Simulation summary

[PET-OMat-S (machine-learned potential)] Al3 Ni1 Ru1 [P3m1, #156]: elastic constant C44 = 63.20 GPa, Poisson's ratio (Hill average) = 0.292, longitudinal speed of sound in a polycrystal = 6.457 km/s, transverse speed of sound in a polycrystal = 3.502 km/s, elastic Debye temperature = 473.5 K
[SevenNet-0 (machine-learned potential)] Co6 Sc4 Ta1 Zr1 [I4/mmm, #139]: elastic constant C44 = 24.36 GPa, Poisson's ratio (Hill average) = 0.406, longitudinal speed of sound in a polycrystal = 4.729 km/s, transverse speed of sound in a polycrystal = 1.883 km/s, elastic Debye temperature = 256.0 K
[PET-MAD-S 1.6 (machine-learned potential)] MgTiGa2 [P4/mmm]: elastic constant C44 = 32.69 GPa, Poisson's ratio (Hill average) = 0.287, longitudinal speed of sound in a polycrystal = 4.978 km/s, transverse speed of sound in a polycrystal = 2.723 km/s, elastic Debye temperature = 356.2 K
[BEEF-vdW] Br2 H1 K1 [R3̄m, #166]: elastic constant C44 = 0.08 GPa
[MACE-MPA-0 (machine-learned potential)] Ca1 Cd1 O2 [P4/mmm, #123]: elastic constant C44 = 54.14 GPa, Poisson's ratio (Hill average) = 0.273, longitudinal speed of sound in a polycrystal = 5.689 km/s, transverse speed of sound in a polycrystal = 3.181 km/s, elastic Debye temperature = 439.4 K
[SevenNet-0 (machine-learned potential)] Br6 Cd1 Rh1 [R3̄, #148]: elastic constant C44 = 7.09 GPa, Poisson's ratio (Hill average) = 0.325, longitudinal speed of sound in a polycrystal = 2.380 km/s, transverse speed of sound in a polycrystal = 1.211 km/s, elastic Debye temperature = 130.8 K
[MACE-MPA-0 (machine-learned potential)] Ag2 O2 Sr1 [P3̄m1, #164]: elastic constant C44 = 36.94 GPa, Poisson's ratio (Hill average) = 0.337, longitudinal speed of sound in a polycrystal = 4.265 km/s, transverse speed of sound in a polycrystal = 2.117 km/s, elastic Debye temperature = 277.4 K
[PET-MAD-S 1.6 (machine-learned potential)] Sr2MgPBi [P4/mmm]: elastic constant C44 = 21.04 GPa, Poisson's ratio (Hill average) = 0.221, longitudinal speed of sound in a polycrystal = 4.005 km/s, transverse speed of sound in a polycrystal = 2.397 km/s, elastic Debye temperature = 246.9 K
[MACE-MPA-0 (machine-learned potential)] As2 Ba5 O1 Te1 [P4/mmm, #123], using the Ba₅Sb₂OTe cell parameters: elastic constant C44 = 14.04 GPa, Poisson's ratio (Hill average) = 0.237, longitudinal speed of sound in a polycrystal = 3.194 km/s, transverse speed of sound in a polycrystal = 1.876 km/s, elastic Debye temperature = 182.0 K
[PET-OMat-S (machine-learned potential)] N8 Si3 Zr3 [R3, #146]: elastic constant C44 = 80.74 GPa, Poisson's ratio (Hill average) = 0.288, longitudinal speed of sound in a polycrystal = 7.331 km/s, transverse speed of sound in a polycrystal = 3.998 km/s, elastic Debye temperature = 579.2 K
[PET-MAD-S 1.6 (machine-learned potential)] As3 Ge1 Hf2 [P4̄m2, #115]: elastic constant C44 = 46.34 GPa, Poisson's ratio (Hill average) = 0.249, longitudinal speed of sound in a polycrystal = 4.363 km/s, transverse speed of sound in a polycrystal = 2.523 km/s, elastic Debye temperature = 313.8 K
[DFT-r2SCAN] Fe4Cd3Ge [P4/mmm], on the lattice of Fe4Al3Ge (remark: doubtful: it relaxed to a cell whose proportions differ from the given one's by over 8%): elastic constant C44 = 178.1 GPa, largest spin moment on one atom = 2.679 μB